DFT results

compound	symmetry	case	method	result
Cu2SiSe3	Cmc21, orthorhombic	hole-type charge carriers	HSE06+SOC	absolute Seebeck coefficient S(T = 900 K) at doping level N = 1e+18 cm⁻³ 724 uV/K; absolute Seebeck coefficient S(T = 900 K) at doping level N = 1e+19 cm⁻³ 525 uV/K; absolute Seebeck coefficient S(T = 900 K) at doping level N = 1e+20 cm⁻³ 330 uV/K; absolute Seebeck coefficient S(T = 900 K) at doping level N = 1e+21 cm⁻³ 152 uV/K
BaIr2O6	P-31m, trigonal	-	r²SCAN	magnetic moment 0.00 μB/atom